Computed values

According to r²SCAN+rVV10, the reaction Si-O + H2O → Si-OH + H-O of one molecule with one Si-O bond in amorphous SiO2 with one OH group to six Si (modelled as Si36O75H6) (at one 1.62 Å bond picked as typical, with the attacked Si bonded to 4 O, and the leaving O to 2 Si at an angle of 142° to the bond, with the molecule beside it, before it reacts) (remark: the glass is a bond-switching model) has a Bader charge on the attacked Si atom of 3.25 e, a Bader effective charge of the departing O atom of -1.64 e, a Bader charge of the oxygen from the molecule of -1.26 e and a partial charge (Bader) on the transferred H of 0.63 e. At the r²SCAN+rVV10//rev-vdW-DF2 level, the reaction Al(CH3CH(CH2)CH3)2(CH3)* → Al(CH3CH(CH2)CH3)(CH3)* + CH3CH(CH2)CH3* on Al-terminated Al3Ti(110) (remark: the same calculation in rev-vdW-DF2 missed its lab check) shows an ETS − EIS, with the adsorbed reactant as initial state of 0.29 eV and an ETS − E(gas-phase reactant) of -0.82 eV. According to DFT-r2SCAN, the Mn_i defect in alpha-Si3N4 (remark: a lower state may be missing) has an unpaired electron count at charge +2 of 5, an unpaired electron count at charge +1 of 4, an unpaired electron count at charge 0 of 3, an unpaired electron count at charge -4 of 1, a local magnetic moment on the Mn atom in charge state +2, within its PAW sphere of 4.51 μB and a local magnetic moment on the Mn atom in charge state +1, within its PAW sphere of 3.73 μB. According to DFT-HSE06, B on Si's site next to a vacancy of O in α-quartz SiO2 [P3221] (net spin 0 μB at charge +1 and 1 μB at charge 0, in a metastable form at charge +1) has a generalized coordinate change ΔQ, charge states +1/0 of 3.50 amu^½ Å and a largest atom displacement on changing charge state, +1/0 of 0.59 angstrom. At the HSE06 on r²SCAN+rVV10 geometries level, tetragonal HfO2 in P42/nmc with Sn at 6.25% of the cation sites and uncompensated O vacancies at 3.12% of the O sites (zero stress, one Hf30Sn2O62 special quasirandom structure (SQS)) (remark: the same calculation in r2SCAN+rVV10 missed its lab check) shows an energy relative to the polar orthorhombic Pca2_1 phase of 41.6 meV per formula unit. At the rev-vdW-DF2 level, atomic H adsorbed on Al-terminated θ-CuAl2(001) precovered with 15.7 Al per nm² (1.46 nm² cell) shows a minimum adsorbate–surface H–Al distance of 1.60 angstrom. At the G0W0 from r²SCAN level, amorphous InGaZnO4 of low density (5.53 g/cm³) (remark: a learned potential made the glass; larger cells give narrower gaps) shows a computed band gap including tail states of 3.06 eV. At the HSE06 ΔSCF on r²SCAN geometries level, the V_Si defect in ZrSiO4 [I4_1/amd, no. 141] (charge -4, atom: Si with 4 O at 1.62 to 1.63 Å, 3.6 Å from the defect) (remark: such values missed their lab check; the frozen core may make Si's shifts 10 to 20% too large) shows a Si 2p core-level binding energy shift from the defect-free crystal of -1.00 eV. According to transition-state theory on HSE06-D3(BJ)//r²SCAN+rVV10, the reaction OH* + BuNH2 → C4H10N* + H2O (BuNH2 = butylamine) on amorphous Al2O3 surface with an OH density of 7.2 nm⁻² (lateral cell area 1.11 nm², under 10 Pa of gas) (remark: not checked against measurements; one patch of a glass that a learned potential made; the slab has a lower form) has an Ea,des of the gaseous product at 250 °C (Arrhenius) of 0.65 eV and a decadic logarithm of the rate constant for release of the gaseous product from the surface in s⁻¹ at 250 °C of 10.2. At the r²SCAN on r²SCAN+rVV10 geometries level, a freestanding (001)-oriented monoclinic ZrO2 (P21/c) thin film with a thickness of 6 cation layers (under +1.5% biaxial strain, clean surfaces) (remark: not checked against measurements) shows a surface energy (mean of both faces, relative to the equally strained crystal) of 1.62 J m⁻², an energy relative to the unstrained bulk monoclinic (P21/c) phase of 481.0 meV per cation, a bulk energy change from the unstrained monoclinic (P21/c) phase to the parent crystal at the slab's strain of 15.5 meV per cation and an abs(E_vac(top face) − E_vac(bottom face)) of 0.00 eV. According to ωB97M-V//ωB97X-D3(BJ), the gas-phase ion-pair formation e⁻ + AlH(NHMe) → AlH⁻ + NHMe⁺ (rearranged) + e⁻ (remark: not checked against measurements) has a thermodynamic energy threshold E_thr at 0 K of 8.48 eV. According to transition-state theory on rev-vdW-DF2//r²SCAN+rVV10, the reaction [C5H4N]* + Mo(NtBu)2(NMe2)2 → NMe2* + [C5H4N]Mo(NtBu)2(NMe2)* (Mo(NtBu)2(NMe2)2 = bis(tert-butylimido)bis(dimethylamido)molybdenum) at a full inhibitor layer of pyridine (bound by pyridine → C5H4N* + ½ H2; 4.6 per nm²) on clean Mo(110) (lateral cell area 1.54 nm², under 10 Pa of gas) (remark: not checked against measurements; from a constrained structure, not a true saddle; with estimated vibrations) has a log10 of the first-order rate constant for reaction of the adsorbed species, in s⁻¹, at 250 °C of -40.0. According to PBE0-D3(BJ)/SMD//B3LYP-D4 with no outer waters, the aqueous complexation reaction [Ni(H2O)6]2+ + C5H5N = [Ni(C5H5N)(H2O)5]2+ + H2O (ligand, in any protonation state: pyridine) (remark: the same calculation in ωB97M-V/SMD missed its lab check; the method's mean absolute error on like measurements is 8.8 log units) has a log10 of the stability constant at 25 °C of 3.9. According to ωB97X-D3(BJ), gaseous SbCl2⁺ (singlet, cation of: antimony dichloride) has a vibrational wavenumber in the harmonic approximation (mode 1 out of 3, lowest first) of 152 cm⁻¹, a vibrational wavenumber in the harmonic approximation (mode 2 out of 3, lowest first) of 449 cm⁻¹ and a vibrational wavenumber in the harmonic approximation (mode 3 out of 3, lowest first) of 461 cm⁻¹. At the B2GP-PLYP-D3(BJ)//ωB97X-D3(BJ) level, the gas-phase dissociative electron attachment e⁻ + iPrNH2 → (CH3)2CNH2 + H⁻ (parent molecule: isopropylamine) (remark: not checked against measurements) shows a thermodynamic energy threshold E_thr at 0 K of 3.21 eV. According to rev-vdW-DF2, a 3-layer stack of α-In2Se3 (fourfold side down) in AbBcA BaAcB AbBcA stacking (anion positions in capital letters, lowest atomic plane first) (remark: not checked against measurements; rough, as the gap is nearly or fully closed) has an interlayer binding energy per van der Waals gap of 17.51 meV/Å², an electrostatic potential of the top vacuum region relative to the bottom one of -2312.6 mV and an OOP 2D polarization (positive when pointing up) of -20.476 pC/m. At the ωB97X-D3(BJ) level, gaseous RuFCl2 (name: dichlorofluororuthenium) shows a lowest spin population on an individual chlorine atom from Hirshfeld analysis of 0.20 and a maximum Hirshfeld net spin (α − β) at any one chlorine centre of 0.22. At the ωB97M-V//r²SCAN+rVV10 level, SiH2I2 on a Si(100)-(2×1) slab whose dimers each hold one OH and one H, with all OH on the same side of the row (adsorbed as the whole molecule, 0.85 per square nanometre) (remark: not checked against measurements) shows a binding energy to the surface (negative if bound) of -0.59 eV. At the r²SCAN ΔSCF on r²SCAN+rVV10 geometries level, a Cl atom (bonded to 3 W of the surface; one of 2 alike) of reacted BCl3 (split into BCl (on W) and 2 × Cl (on W)) on bare W(110) (coverage 0.88 per nm²) (remark: not checked against measurements; other products may be lower) shows a Cl 2p3/2 CLS vs. B-bonded Cl in gas-phase BCl3 (WF of the adsorbate-free surface added) of -2.41 eV, an initial-state contribution to the Cl 2p3/2 core-level shift relative to Cl bonded to B in gas-phase BCl3, with the work function of the adsorbate-free surface added of 1.03 eV and a screening term in ΔEB(Cl 2p3/2) relative to B-bound Cl in BCl3(g), with the adsorbate-free work function φ added to the Fermi-referenced EB of -3.44 eV. According to transition-state theory on r²SCAN+rVV10, MoCl5 adsorbed on a full inhibitor layer of benzenethiol (bound by PhSH → C6H5S* + ½ H2; 2.8 per nm²) on bare TiN(100) surface (lateral cell area 1.78 nm², under 10 Pa of gas) (remark: not checked against measurements; with estimated vibrations) has a log₁₀ of the equilibrium fractional surface coverage of the undissociated molecule at 400 °C, reactions excluded of 0.0. According to r²SCAN+rVV10, the InCl3 + clean bixbyite In2O3(111) system (adsorbed as the whole molecule, 0.56 per square nanometre) has a shortest Cl-In bond length between adsorbate and surface of 2.75 angstrom, a shortest In-O bond length between adsorbate and surface of 2.07 angstrom and a maximum change in In–Cl bond length upon adsorption of 0.256 angstrom. According to r²SCAN+rVV10, the reaction [C4H10O3P]H* + Hf(NEtMe)4 → [C4H10O3P]Hf(NEtMe)3* + HNEtMe (Hf(NEtMe)4 = tetrakis(ethylmethylamido)hafnium) at a full inhibitor layer of butylphosphonic acid (bound by BuPO3H2 → PC4H10O3* + ½ H2; 5.7 per nm²), less one molecule per cell, on clean Ru(0001) (slab cell with a surface area of 1.57 nm²) (remark: not checked against measurements; a chelated product may be lower; a product has no bond to the surface, and might desorb; the reference layer relaxed to a lower form; the separated products may be too high) has a ΔEr for non-interacting reactants going to non-interacting products of -0.40 eV. At the HSE06 ΔSCF on HSE06+D3(BJ) geometries level, a Hf atom (bonded to 6 O at 1.93 to 2.26 Å; 6.6 Å into the amorphous HfO2 from the interface) in a stack of HfO2 (amorphous) on MoS2 (monolayer) (remark: atoms' shifts narrowly missed their lab check; one small model of the interface; the frozen core made Hf's shifts 21% too large in test molecules) shows a ΔEB(Hf 4f) referenced to the average line position inside the a-HfO2 layer of 0.09 eV. According to RPBE//rev-vdW-DF2, the reaction Ni(NO)* → Ni* + NO* on Al/Ni-terminated NiAl(110) (remark: an earlier saddle may be higher) has an ETS − EIS, with the adsorbed reactant as initial state of 1.15 eV. At the r²SCAN+rVV10 level, a freestanding (011)-oriented monoclinic HfO2 (P21/c) thin film with a thickness of 8 cation layers (with 3 NH in place of 3 O per face in a 37 Å² surface unit cell) (remark: not checked against measurements) shows a mean bond length of N bound to 4 cations (inside the film) of 2.11 Å and a mean Bader charge of N bound to 4 cations (inside the film) of -1.64 e. At the DFT-HSE06 level, H interstitial near the o-Hf0.5Zr0.5O2(100)/a-SiO2 interface (host a-SiO2, depth from interface 2: 2.8 Å, bonded neighbors: 1 O at q = +1, 1 Si and 1 Zr at q = -1) (remark: one site in one model; a metastable level; its depth differs with its charge; this method missed its lab check) shows an E(0/-1) − EV, with EV of amorphous SiO2 of 2.86 eV and an EC − Et (0/-1, a-SiO2) of 4.61 eV. At the DD-PBE0 level, interstitial O in amorphous In-Ga-O with an In/Ga atomic ratio of 3/1 (Fermi level at the CBM, chemical potential set by ½O2, site forming a peroxide-type O–O dimer in the 0 charge state, with In neighbors at 2.23 and 2.24 Å from one atom and 2.07 and 2.17 Å from the other) (remark: a learned potential made the glass; not checked against measurements, and a related check on crystals missed; one site in one model) shows an E_form, charge state 0 of 0.84 eV and an E_form, charge state -2 of -1.16 eV. According to vdW-DF2, SiH2Cl2/Pd(111), clean surface (coverage 0.95 per nm², reacted: split into SiCl2 (on Pd) and 2 × H (on Pd), 2 Si-H bonds opened) (remark: the same calculation in r2SCAN+rVV10 missed its lab check) has an adsorption energy with surface reaction, referenced to the gas-phase molecule (exothermic negative) of -1.73 eV. According to DFT-r2SCAN, Mo substituting for Si at the coincidence interface of tetragonal MoSi2(110) with TiN(001) (1 antisite/1.06 nm², 6:12 surface-cell match, twist angle 1.7°, strain in TiN of 2.7% and -3.8%) (remark: not checked against measurements; an idealized interface, with no sites tried inside the TiN) has a ΔE_seg (free surface) for an antisite atom moving from a bulk MoSi2 substitutional site onto the MoSi2 fracture surface, negative if bound of -2.99 eV. According to a collision-limit estimate on CCSD(T)//PBE0-D3(BJ), the gas-phase reaction SiF3(Me-amd) → SiF3 + Me-amd (Me-amd: N,N'-dimethylacetamidinato) (remark: not checked against measurements; the program warned about an electronic state) has an upper bound on log10(k∞/s⁻¹) at 200 °C of -32.6, an upper bound on log10(k∞/s⁻¹) at 300 °C of -23.4 and an upper bound on log10(k∞/s⁻¹) at 400 °C of -17.0. At the ωB97M-V//ωB97X-D3(BJ) level, gaseous NbOF (name: fluorooxoniobium) (remark: not checked against measurements; a ground state's spin is unsure) shows an adiabatic electron affinity (AEA) of 1.40 eV and an E(neutral) − E(anion) at the anion's equilibrium geometry of 1.57 eV. According to optB88-vdW//rev-vdW-DF2, the reaction CH3* → CH2* + H* on Si-terminated hexagonal MoSi2(10-11) (remark: not checked against measurements) has a ΔEr (each adsorbed species calculated separately) of -0.03 eV.